Simulation summary

| Formula | Space group | Case | expt. | Theory | Result |
|---|---|---|---|---|---|
| cooperite (PtS) | - | -1.5% uniaxial strain along [100] | - | r2SCAN | softest optical mode frequency at q = 0 (negative if unstable) 108.5 cm^-1 |
| ZnSiO3 | R3c | - | ZnSiO3 (phase not stated): formation enthalpy -1262 kJ/mol, or -2.616 eV/atom | r²SCAN+D3(BJ) | heat of formation -2.3 eV atom⁻¹ |
| NbRuSb half-Heusler | - | -2.4% biaxial strain in the (001) plane | - | v2-sregTM | theoretical band gap 0.3 eV |
| LaAgOSe | P4/nmm | -1% uniaxial strain along [001] | - | MACE-MPA-0 (machine-learned potential) | cell volume per atom 20 Å³ per atom |